Relaxed structures from a DFT study of interstitial W at the perfect screw dislocation in Si (Fd-3m)

They can include metastable forms and reference structures, such as a clean host or a free molecule. Learned potentials proposed many of the starting structures, and made any amorphous part.

The defect in the dipole's cell (Si576W, charge -1, net moment 1 μB), relaxed in r2SCAN:
577
Lattice="20.3435 -18.8596 1.9249 19.8426 18.8596 -1.9245 0 0 15.3992" pbc="T T T"
Si 28.884 9.834 -0.913
Si 13.285 8.967 -0.712
Si 26.643 9.109 -0.706
Si 13.278 6.613 -0.639
Si 15.505 9.774 -0.58
Si 15.509 12.128 -0.567
Si 24.412 13.018 -0.572
Si 17.755 5.889 -0.471
Si 24.422 5.942 -0.511
Si 19.976 6.69 -0.452
Si 19.969 9.046 -0.498
Si 22.192 9.85 -0.531
Si 22.188 12.208 -0.484
Si 17.725 12.937 -0.458
Si 24.415 3.586 -0.365
Si 22.211 2.774 -0.282
Si 17.782 3.533 -0.326
Si 17.708 15.292 -0.329
Si 19.919 16.108 -0.298
Si 13.567 -0.452 0.046
Si 15.729 0.369 -0.035
Si 39.091 0.393 0.003
Si 19.857 18.458 -0.041
Si 5.611 0.442 0.089
Si 28.755 0.556 0.246
Si 24.629 -3.506 0.383
Si 13.503 -2.812 0.362
Si 5.488 2.786 0.364
Si 34.524 3.47 0.415
Si 26.848 -2.7 0.517
Si 32.301 2.656 0.578
Si 7.718 3.51 0.61
Si 11.308 -6.023 0.731
Si 11.32 -3.703 0.65
Si 7.709 5.884 0.702
Si 29.146 -6.682 0.821
Si 30.017 6.662 0.901
Si 9.924 6.652 1.043
Si 9.923 9.013 0.96
Si 30.021 9.023 0.954
Si 9.053 -6.673 1.068
Si 31.384 -5.971 1.143
Si 31.399 -3.628 1.2
Si 27.756 6.016 1.187
Si 12.164 9.744 1.177
Si 12.202 2.682 1.349
Si 27.75 3.694 1.258
Si 14.406 5.854 1.339
Si 25.533 9.884 1.255
Si 25.539 12.238 1.311
Si 6.769 -2.668 1.388
Si 16.627 6.657 1.432
Si 23.311 6.719 1.422
Si 16.621 9.015 1.375
Si 23.312 9.077 1.383
Si 18.845 9.812 1.427
Si 14.393 12.881 1.35
Si 4.546 -3.481 1.501
Si 33.604 -2.81 1.472
Si 25.563 2.8 1.544
Si 14.422 3.494 1.489
Si 21.092 5.913 1.486
Si 18.838 12.167 1.466
Si 21.057 12.973 1.464
Si 10.289 -0.549 1.607
Si 18.897 2.744 1.639
Si 21.105 3.558 1.625
Si 21.032 15.326 1.602
Si 33.578 -0.46 1.756
Si 25.495 0.437 1.842
Si 23.326 -0.378 1.914
Si 2.204 0.419 1.912
Si 12.407 0.357 1.883
Si 18.962 0.391 1.902
Si 35.773 0.358 1.909
Si 16.764 -0.431 1.953
Si 6.688 -0.34 2.035
Si 19.163 -16.117 2.189
Si 21.373 -15.303 2.208
Si 21.27 -3.54 2.204
Si 16.825 -2.785 2.187
Si 23.479 -2.721 2.245
Si 21.346 -12.95 2.34
Si 19.083 -6.703 2.341
Si 21.301 -5.894 2.346
Si 14.615 -3.593 2.295
Si 35.661 2.697 2.286
Si 4.359 3.575 2.29
Si 16.879 -12.225 2.389
Si 23.564 -12.149 2.41
Si 16.872 -9.867 2.435
Si 23.56 -9.792 2.44
Si 19.093 -9.06 2.387
Si 14.629 -5.949 2.429
Si 14.654 -13.028 2.49
Si 25.781 -6.635 2.501
Si 28.021 -3.512 2.542
Si 10.157 -2.774 2.519
Si 12.414 -9.1 2.645
Si 25.779 -8.988 2.571
Si 12.415 -6.75 2.643
Si 28.016 -5.875 2.679
Si 28.766 0.586 2.713
Si 8.814 2.871 2.656
Si 31.179 3.465 2.667
Si 31.154 5.83 2.756
Si 8.719 0.565 2.937
Si 28.908 9.798 2.947
Si 11.058 5.856 3.04
Si 32.518 -6.775 3.084
Si 7.939 -5.867 3.063
Si 30.265 -2.866 3.074
Si 28.914 2.881 3.09
Si 26.655 9.1 3.148
Si 7.951 -3.497 3.17
Si 11.061 3.489 3.182
Si 13.282 6.642 3.227
Si 26.65 6.757 3.154
Si 13.276 9.005 3.16
Si 24.438 5.938 3.338
Si 15.502 9.793 3.289
Si 22.188 9.846 3.321
Si 15.497 12.15 3.313
Si 24.407 13.008 3.278
Si 34.737 -3.638 3.37
Si 17.749 5.878 3.384
Si 19.97 6.684 3.401
Si 19.966 9.04 3.354
Si 22.185 12.202 3.366
Si 17.72 12.945 3.4
Si 36.933 -2.79 3.538
Si 3.399 -2.715 3.485
Si 15.557 2.702 3.474
Si 17.77 3.52 3.527
Si 24.451 3.58 3.469
Si 17.699 15.299 3.532
Si 22.236 2.775 3.562
Si 19.911 16.113 3.561
Si 30.439 -0.627 3.745
Si 26.769 -0.333 3.712
Si 32.55 0.351 3.743
Si 3.251 -0.374 3.824
Si 20.079 -0.401 3.848
Si 36.89 -0.438 3.807
Si 15.599 0.358 3.832
Si 22.261 0.422 3.814
Si 39.093 0.381 3.846
Si 19.852 18.462 3.834
Si 13.377 -0.46 3.934
Si 5.415 0.441 3.902
Si 22.492 -16.092 4.11
Si 17.945 -3.574 4.126
Si 20.154 -2.754 4.1
Si 18.033 -15.349 4.151
Si 24.634 -3.484 4.224
Si 13.489 -2.807 4.214
Si 5.476 2.8 4.214
Si 18.003 -12.993 4.293
Si 24.683 -12.931 4.339
Si 20.223 -12.183 4.276
Si 20.216 -9.825 4.314
Si 15.751 -6.736 4.341
Si 22.433 -6.659 4.295
Si 17.968 -5.929 4.261
Si 26.856 -2.664 4.33
Si 34.516 3.442 4.288
Si 15.754 -9.094 4.379
Si 22.438 -9.018 4.35
Si 24.656 -5.848 4.383
Si 13.54 -12.258 4.471
Si 26.906 -12.15 4.505
Si 13.537 -9.904 4.524
Si 26.904 -9.797 4.513
Si 11.259 -3.533 4.466
Si 32.3 2.627 4.526
Si 7.66 3.691 4.496
Si 11.268 -5.91 4.57
Si 7.671 6.012 4.567
Si 29.136 -6.692 4.672
Si 29.133 -9.046 4.752
Si 30.064 6.565 4.795
Si 9.928 9.041 4.813
Si 30.039 8.954 4.815
Si 9.058 -6.688 4.927
Si 9.922 6.68 4.89
Si 31.39 -6.032 4.978
Si 31.388 -3.718 5.013
Si 27.789 5.947 5.021
Si 27.793 3.609 5.077
Si 12.153 9.805 5.055
Si 25.532 9.871 5.105
Si 6.775 -2.691 5.207
Si 12.211 2.652 5.227
Si 14.406 5.838 5.189
Si 16.623 9.012 5.229
Si 23.312 9.069 5.23
Si 25.532 12.226 5.164
Si 14.376 12.942 5.232
Si 4.553 -3.496 5.345
Si 33.603 -2.908 5.277
Si 14.428 3.475 5.345
Si 21.095 5.909 5.333
Si 16.626 6.651 5.286
Si 23.314 6.712 5.266
Si 18.847 9.812 5.278
Si 18.844 12.169 5.316
Si 21.064 12.978 5.314
Si 25.59 2.792 5.388
Si 21.044 15.334 5.449
Si 33.674 -0.592 5.548
Si 8.695 0.536 5.457
Si 18.903 2.74 5.483
Si 21.115 3.554 5.466
Si 25.633 0.437 5.639
Si 6.577 -0.366 5.737
Si 23.42 -0.369 5.736
Si 18.966 0.387 5.731
Si 16.777 -0.436 5.759
Si 35.798 0.344 5.781
Si 2.212 0.421 5.809
Si 12.298 0.325 5.879
Si 19.153 -16.13 6.045
Si 16.821 -2.788 6.028
Si 21.367 -15.317 6.058
Si 14.613 -3.603 6.14
Si 21.285 -3.532 6.057
Si 23.5 -2.712 6.098
Si 30.217 -0.611 6.084
Si 4.361 3.582 6.144
Si 21.345 -12.961 6.191
Si 16.869 -12.234 6.245
Si 19.09 -9.06 6.241
Si 19.087 -6.702 6.195
Si 21.306 -5.89 6.198
Si 35.631 2.678 6.179
Si 23.566 -12.156 6.262
Si 16.87 -9.873 6.29
Si 23.559 -9.8 6.29
Si 25.777 -6.655 6.346
Si 14.628 -5.959 6.271
Si 14.65 -13.052 6.36
Si 25.785 -9.015 6.415
Si 12.407 -6.749 6.447
Si 27.984 -3.51 6.365
Si 8.823 2.761 6.362
Si 12.41 -9.11 6.472
Si 27.999 -5.869 6.524
Si 10.165 -2.885 6.51
Si 31.188 5.663 6.666
Si 30.212 -2.831 6.81
Si 10.267 -0.578 6.786
Si 28.893 9.808 6.763
Si 7.92 -5.864 6.906
Si 31.31 3.201 6.863
Si 11.041 5.856 6.879
Si 32.493 -6.692 6.982
Si 7.918 -3.498 7.039
Si 28.93 2.875 6.963
Si 11.029 3.486 7.003
Si 26.66 6.714 6.986
Si 13.28 8.984 6.992
Si 26.659 9.066 6.986
Si 32.157 0.285 7.099
Si 13.276 6.626 7.065
Si 15.499 9.794 7.135
Si 24.414 13.015 7.131
Si 17.76 5.883 7.234
Si 24.44 5.928 7.179
Si 19.979 6.687 7.249
Si 19.973 9.044 7.203
Si 22.195 9.848 7.169
Si 15.498 12.155 7.158
Si 22.191 12.207 7.216
Si 17.722 12.943 7.247
Si 34.7 -3.559 7.262
Si 3.418 -2.712 7.328
Si 28.665 0.582 7.268
Si 15.578 2.706 7.329
Si 24.455 3.572 7.307
Si 36.923 -2.777 7.401
Si 22.241 2.768 7.405
Si 17.786 3.527 7.377
Si 17.706 15.297 7.377
Si 19.918 16.112 7.405
Si 22.291 0.414 7.639
Si 13.568 -0.455 7.748
Si 3.384 -0.369 7.684
Si 20.082 -0.402 7.688
Si 26.622 -0.388 7.667
Si 36.887 -0.431 7.686
Si 15.731 0.364 7.669
Si 39.073 0.393 7.704
Si 19.862 18.464 7.653
Si 5.606 0.448 7.784
Si 20.152 -2.755 7.947
Si 22.493 -16.085 7.968
Si 18.007 -15.366 8.005
Si 17.941 -3.571 7.973
Si 17.994 -13.009 8.146
Si 20.214 -12.192 8.123
Si 22.431 -6.666 8.146
Si 17.959 -5.929 8.11
Si 24.641 -3.502 8.083
Si 13.502 -2.815 8.062
Si 5.49 2.793 8.061
Si 34.295 3.289 8.121
Si 24.693 -12.92 8.197
Si 20.213 -9.835 8.163
Si 15.743 -9.102 8.231
Si 22.435 -9.023 8.199
Si 15.742 -6.742 8.193
Si 24.654 -5.86 8.231
Si 26.866 -2.697 8.212
Si 13.519 -12.277 8.337
Si 11.319 -3.707 8.349
Si 7.72 3.52 8.307
Si 26.909 -12.113 8.402
Si 13.521 -9.904 8.373
Si 26.914 -9.759 8.39
Si 11.306 -6.027 8.429
Si 7.714 5.897 8.399
Si 29.151 -6.625 8.521
Si 29.15 -8.999 8.605
Si 30.026 6.652 8.576
Si 30.015 9.012 8.635
Si 9.927 6.672 8.74
Si 9.928 9.04 8.653
Si 9.055 -6.692 8.754
Si 31.355 -5.791 8.838
Si 31.327 -3.372 8.906
W 32.213 1.857 8.878
Si 27.779 5.951 8.889
Si 12.158 9.808 8.859
Si 25.545 9.856 8.947
Si 12.203 2.681 9.046
Si 27.773 3.61 8.955
Si 14.408 5.85 9.032
Si 25.545 12.219 9.006
Si 14.364 13.004 9.036
Si 6.768 -2.662 9.083
Si 33.554 -2.595 9.113
Si 30.059 0.776 9.076
Si 16.628 6.656 9.13
Si 23.321 6.708 9.112
Si 16.623 9.015 9.073
Si 23.318 9.067 9.077
Si 18.847 9.812 9.125
Si 4.549 -3.482 9.202
Si 25.57 2.799 9.244
Si 14.423 3.491 9.185
Si 21.101 5.907 9.181
Si 18.841 12.167 9.164
Si 21.059 12.972 9.162
Si 10.288 -0.551 9.306
Si 18.91 2.737 9.334
Si 21.122 3.55 9.313
Si 21.036 15.326 9.3
Si 33.598 -0.195 9.422
Si 25.549 0.448 9.549
Si 23.37 -0.378 9.615
Si 2.207 0.424 9.607
Si 12.405 0.356 9.582
Si 18.979 0.386 9.6
Si 16.775 -0.434 9.652
Si 6.685 -0.336 9.729
Si 35.836 0.393 9.675
Si 19.158 -16.116 9.891
Si 21.369 -15.302 9.908
Si 21.277 -3.541 9.905
Si 16.827 -2.788 9.884
Si 23.49 -2.723 9.947
Si 21.348 -12.947 10.038
Si 19.079 -6.715 10.04
Si 21.298 -5.899 10.046
Si 14.616 -3.596 9.992
Si 35.653 2.733 9.95
Si 4.363 3.581 9.988
Si 16.832 -12.277 10.093
Si 23.566 -12.141 10.109
Si 16.854 -9.905 10.135
Si 23.567 -9.783 10.139
Si 19.077 -9.077 10.087
Si 14.627 -5.952 10.126
Si 14.617 -13.166 10.192
Si 25.794 -6.61 10.204
Si 10.156 -2.775 10.216
Si 12.409 -9.108 10.337
Si 25.787 -8.968 10.271
Si 12.414 -6.757 10.34
Si 28.047 -3.451 10.272
Si 31.031 3.597 10.337
Si 28.03 -5.827 10.388
Si 8.815 2.874 10.353
Si 31.113 5.918 10.485
Si 8.717 0.567 10.632
Si 28.893 9.822 10.618
Si 7.937 -5.869 10.745
Si 11.059 5.861 10.731
Si 32.501 -6.687 10.756
Si 13.277 9.014 10.829
Si 26.659 9.072 10.847
Si 7.949 -3.499 10.86
Si 30.245 -2.672 10.914
Si 28.844 2.969 10.949
Si 11.062 3.492 10.877
Si 13.283 6.649 10.909
Si 26.658 6.714 10.855
Si 34.683 -3.471 11.048
Si 24.435 5.934 11.036
Si 19.97 9.038 11.049
Si 15.496 9.818 10.966
Si 22.192 9.841 11.014
Si 15.486 12.186 10.976
Si 24.41 13.004 10.968
Si 28.802 0.636 11.056
Si 17.753 5.873 11.077
Si 19.974 6.681 11.094
Si 22.189 12.199 11.061
Si 17.719 12.95 11.091
Si 36.931 -2.763 11.235
Si 3.401 -2.713 11.183
Si 15.561 2.7 11.168
Si 17.776 3.516 11.219
Si 24.444 3.578 11.164
Si 17.7 15.302 11.22
Si 22.235 2.77 11.261
Si 19.914 16.115 11.255
Si 3.253 -0.373 11.52
Si 20.097 -0.402 11.548
Si 36.962 -0.422 11.525
Si 26.717 -0.341 11.486
Si 15.601 0.357 11.526
Si 22.287 0.418 11.516
Si 32.464 0.481 11.497
Si 19.88 18.464 11.541
Si 13.378 -0.461 11.63
Si 5.416 0.44 11.599
Si 39.144 0.399 11.557
Si 22.497 -16.087 11.806
Si 18.032 -15.331 11.849
Si 17.947 -3.573 11.824
Si 20.156 -2.754 11.798
Si 24.631 -3.485 11.939
Si 13.489 -2.806 11.91
Si 5.476 2.799 11.912
Si 18.011 -12.983 11.987
Si 24.689 -12.925 12.036
Si 20.228 -12.175 11.973
Si 20.219 -9.82 12.011
Si 22.441 -9.014 12.049
Si 15.751 -6.736 12.037
Si 22.434 -6.656 11.996
Si 17.967 -5.929 11.958
Si 34.528 3.498 11.958
Si 13.525 -12.267 12.147
Si 15.748 -9.094 12.072
Si 24.656 -5.846 12.088
Si 26.852 -2.671 12.068
Si 30.449 -0.533 12.098
Si 32.271 2.79 12.114
Si 26.911 -12.14 12.202
Si 13.535 -9.91 12.214
Si 26.913 -9.784 12.211
Si 11.258 -3.532 12.163
Si 7.66 3.689 12.193
Si 11.265 -5.908 12.263
Si 7.67 6.009 12.264
Si 29.151 -6.666 12.372
Si 29.142 -9.027 12.45
Si 29.991 6.698 12.46
Si 9.93 9.032 12.505
Si 30.006 9.046 12.51
Si 9.049 -6.674 12.612
Si 9.922 6.674 12.584
Si 31.404 -5.991 12.683
Si 31.418 -3.667 12.744
Si 12.165 9.772 12.735
Si 27.762 5.956 12.781
Si 25.53 9.875 12.794
Si 6.777 -2.695 12.904
Si 12.211 2.652 12.923
Si 27.708 3.603 12.909
Si 14.405 5.841 12.876
Si 16.621 9.015 12.906
Si 23.311 9.071 12.928
Si 25.53 12.229 12.858
Si 14.383 12.939 12.908
Si 4.555 -3.499 13.039
Si 33.595 -2.741 13.014
Si 14.429 3.477 13.036
Si 21.092 5.911 13.031
Si 16.626 6.654 12.971
Si 23.31 6.714 12.964
Si 18.847 9.812 12.971
Si 18.843 12.168 13.008
Si 21.065 12.975 13.008
Si 25.52 2.798 13.122
Si 21.044 15.331 13.144
Si 8.694 0.535 13.153
Si 18.9 2.741 13.181
Si 21.111 3.556 13.164
Si 33.674 -0.372 13.324
Si 6.577 -0.37 13.434
Si 18.965 0.388 13.423
Si 25.617 0.447 13.395
Si 16.776 -0.434 13.453
Si 23.412 -0.37 13.469
Si 2.23 0.422 13.514
Si 35.856 0.385 13.468
Si 12.298 0.325 13.574
Si 19.17 -16.114 13.733
Si 16.821 -2.785 13.725
Si 21.38 -15.307 13.755
Si 14.613 -3.598 13.837
Si 21.277 -3.531 13.759
Si 23.488 -2.714 13.806
Si 35.674 2.719 13.821
Si 4.363 3.576 13.844
Si 21.355 -12.952 13.886
Si 16.881 -12.211 13.936
Si 19.095 -9.051 13.937
Si 19.087 -6.696 13.893
Si 21.305 -5.887 13.898
Si 14.659 -13.01 14.042
Si 23.573 -12.151 13.96
Si 16.874 -9.856 13.984
Si 23.564 -9.795 13.988
Si 25.784 -6.651 14.049
Si 14.629 -5.953 13.966
Si 25.791 -9.013 14.115
Si 12.408 -6.738 14.142
Si 28.014 -3.507 14.1
Si 8.822 2.758 14.061
Si 12.405 -9.096 14.16
Si 28.012 -5.871 14.232
Si 10.165 -2.885 14.209
Si 31.11 3.493 14.2
Si 31.126 5.861 14.301
Si 10.267 -0.578 14.483
Si 30.441 -0.614 14.513
Si 7.92 -5.865 14.606
Si 30.273 -2.925 14.626
Si 11.041 5.85 14.577
Si 32.517 -6.741 14.652
Si 7.918 -3.499 14.739
Si 11.029 3.482 14.701
Si 26.627 6.769 14.699
Si 28.887 2.785 14.773
Si 34.717 -3.56 14.933
Si 3.419 -2.714 15.024
Si 15.574 2.713 15.027
Si 36.934 -2.776 15.09
Si 22.257 0.42 15.345
Si 32.469 0.352 15.27
Si 3.389 -0.372 15.389
Si 20.058 -0.401 15.388
Si 26.643 -0.376 15.396
Si 36.909 -0.428 15.371
Si 20.144 -2.752 15.647
Si 22.496 -16.085 15.667
Si 18.045 -15.333 15.695
Si 17.935 -3.567 15.673
Si 18.012 -12.981 15.835
Si 20.23 -12.178 15.82
Si 22.431 -6.664 15.845
Si 17.96 -5.923 15.809
Si 24.69 -12.928 15.897
Si 20.22 -9.823 15.86
Si 15.748 -9.086 15.926
Si 22.44 -9.02 15.897
Si 15.742 -6.729 15.891
Si 24.653 -5.864 15.931
Si 13.522 -12.235 16.011
Si 26.904 -12.13 16.101
Si 13.52 -9.871 16.067
Si 26.906 -9.781 16.089
Si 29.142 -9.041 16.304
